DFT results

Task: estimate the r2SCAN ΔSCF on r2SCAN+rVV10 geometries result for a surface Co atom (bonded to 6 Si, and to C and Al of the adsorbate; level with the adsorbate-free surface's top heavy atom) beside intact adsorbed AlEt3 on bare CoSi2(111), ending in a Si-Co-Si trilayer (coverage 0.91 per nm²) (remark: its lab check passed, but had no case like this; its calibration, in a metal, may not carry over; at best metastable, as a reacted form is lower).
Answer: core-level Co 2p3/2 binding energy (from the Fermi level, calibrated to one measured line) 778.46 eV

Task: estimate the HSE06-D3(BJ)//r2SCAN+rVV10 result for the etch step (*Ge)2GeF2 + HCl(g) → (*Ge)GeClF2 + *GeH (HCl breaking the Ge-Ge back bond; once the site has reacted with 1 HF) on Ge(100)-2×1 with the dangling bond of every dimer atom saturated by one H (simulation box with 1.28 nm² in-plane area) (remark: not checked against measurements).
Answer: adsorption energy before reaction (negative if bound) -0.31 eV and reaction energy (from the separated reactants to the product) -0.14 eV

Q: What does ωB97M-V//ωB97X-D3(BJ) give for gaseous Ti(OtBu)2⁻ (doublet, anion of: bis(tert-butoxo)titanium)?
A: The electronic energy of the quartet relative to the doublet is 0.71 eV.

Task: estimate the LAK on r2SCAN geometries result for an O atom (bonded to 2 In and 2 Ga; 2.57 Å from the defect) at an O vacancy holding one H (charge +1; as H on metal; the missing O was bonded to 2 Ga and 1 Zn; nearest metals Ga at 1.9 Å, Zn at 1.9 Å, Ga at 2.4 Å, Ga at 2.4 Å and Ga at 3.4 Å) in a-In–Ga–Zn–O with cation ratio In:Ga:Zn = 2:1:1 (remark: such values missed their lab check; a learned potential made the glass).
Answer: quadrupole coupling C_Q of ¹⁷O 1.64 MHz

Task: estimate the r2SCAN+rVV10 result for 4H-SiC(0001), with one OH on each top Si atom, after replacing 1.0 OH per nm² by F (0.98 nm² cell) (remark: on the hexagonally stacked one of this polytype's two terraces; the starting surface has a lower form).
Answer: mean Bader charge before the modification (surface Si bonded to 1 F of the added atoms) 3.02 e, mean Bader charge after the modification (surface Si bonded to 1 F of the added atoms) 3.04 e, mean length of the intact back bonds to C before the modification (surface Si bonded to 1 F of the added atoms) 1.877 Å and mean length of the intact back bonds to C after the modification (surface Si bonded to 1 F of the added atoms) 1.866 Å

Q: What does LAK on r2SCAN geometries give for a Zn atom (bonded to 4 O at 1.91 to 2.09 Å) in low-density amorphous InGaZnO₄ (5.24 g/cm³) (defect-free, melt-quenched sample 1) (remark: such values missed their lab check; a learned potential made the glass)?
A: The quadrupole coupling C_Q of ⁶⁷Zn is -16.8 MHz.

Task: estimate the DFT (LDA) result for rutile-phase TiO₂ containing 1 Al in place of Ti and 1 F in place of O per 8 formula units (most stable candidate in the search, (101) layer of P1 symmetry locked in plane to the RuO₂ lattice, rutile prototype axes) (remark: not checked against measurements; for one orientation of the dopants; undoped rutile TiO2 comes out much too soft; includes local shifts around the defects).
Answer: mean polar displacement of Ti along a 0.006 Å, mean polar displacement of Ti along b 0.008 Å, mean polar displacement of Ti along c 0.049 Å and ionic polarization from formal charges 8.5 μC/cm²

Q: What does rev-vdW-DF2 give for the reaction Mo((CH3)3CN)2(N(CH3)2)2* → Mo((CH3)3CN)2(N(CH3)2)* + N(CH3)2* on Si-terminated hexagonal MoSi2(10-11)?
A: The Mo-N distance in the transition state (breaking bond) is 2.84 Å, the magnitude of the transition state's imaginary frequency (rigid slab) is 58 cm-1, the net Bader charge on the adsorbate in the transition state is -1.58 e and the zero-point correction to the forward barrier is -0.03 eV.

Task: estimate the rev-vdW-DF2 result for the reaction Ta((CH3)3CN)(N(CH3)2)* → Ta(N(CH3)2)* + (CH3)3CN* on Al-terminated Al3Ta(110) (remark: this method missed its lab check).
Answer: activation barrier from the adsorbed reactant 1.75 eV

Q: What does PBEsol ΔSCF on r2SCAN+rVV10 geometries give for a surface O atom (bonded to H and Si, and to Hf of the adsorbate; level with the adsorbate-free surface's top heavy atom) beside the adsorbed product of the step Hf-O-H* + ZrCl4 → Hf-O-ZrCl3* + HCl (earlier: HfCl4 binds at O-H and loses Cl as HCl, then H2O replaces the grafted group's Cl with OH, releasing HCl (three times)) on OH-terminated α-cristobalite SiO₂(101) bearing 4.9 single Si–OH groups per square nanometer (surface concentration Γ = 0.61 nm⁻²) (remark: its lab check passed, but had no case like this; the product may have lower forms)?
A: The core-level O 1s binding energy (from the vacuum level of the adsorbate-free surface, calibrated to one measured line) is 539.72 eV and the core-level O 1s binding-energy shift (relative to the substrate's own line) is 1.78 eV.

Task: estimate the r2SCAN-D4//ωB97X-D3(BJ) result for gaseous N2H4 (name: hydrazine).
Answer: adiabatic ionization energy 7.67 eV

Task: estimate the r2SCAN+rVV10 result for a surface O atom (bonded to H and 3 Al; 2.6 Å below the surface's top heavy atom; one of 7 alike) of chlorinated α-Al2O3(0001), with 5.1 terminal Cl and 5.1 bridging OH per nm².
Answer: bond length O-H 0.97 Å, shortest bond length O-Al 1.84 Å and longest bond length O-Al 2.11 Å

Task: estimate the scalar-relativistic MP2 result for an isolated neutral Cr–Ba atom pair (lowest electronic state found, relative to the separated-atom limit) (remark: not checked against measurements).
Answer: interaction energy (2 Å apart) 3.231 eV, interaction energy (2.2 Å apart) 2.191 eV, interaction energy (2.4 Å apart) 1.189 eV, interaction energy (2.6 Å apart) 0.489 eV and interaction energy (2.8 Å apart) 0.053 eV

Q: What does rev-vdW-DF2//r2SCAN+rVV10 give for the reaction HBr(g) → HBr(surface, split or whole) on HBr-adsorbed anatase TiO₂(101) (1.7 HBr/nm², initially bare) (periodic surface cell, 1.16 nm² in area) (remark: not checked against measurements)?
A: The mean reaction energy (from zero up to this coverage) is -1.04 eV and the mean reaction energy (from 0.9 per nm² up to this coverage) is -1.14 eV.

Task: estimate the B2GP-PLYP-D3(BJ)//ωB97X-D3(BJ) result for the gas-phase dissociative ionization e⁻ + SiPh(OMe)3 → SiPh(OMe)2 + OCH3⁺ (rearranged) + 2 e⁻ (remark: not checked against measurements).
Answer: thermochemical threshold energy at 0 K 12.42 eV

Task: estimate the RPBE on rescaled r2SCAN geometries result for a free-standing 1.11 nm thick (111) film of Ir in Fm-3m (5 atomic layers, 300 K, current along [1-21]) (remark: not checked against measurements).
Answer: ballistic conductance per width (Fermi level shifted by -0.2 eV) 25.7 G₀/nm, ballistic conductance per width (Fermi level shifted by -0.1 eV) 26.5 G₀/nm, ballistic conductance per width (Fermi level shifted by +0.1 eV) 24.8 G₀/nm and ballistic conductance per width (Fermi level shifted by +0.2 eV) 22.8 G₀/nm